Calculated properties

rVV10 gives SnSe in Pnma (lattice parameters set to SnS values) a mean nearest-neighbour (NN) spacing of 2.786 Å and an average Se-site bond length (3 nearest neighbors) of 2.801 Å.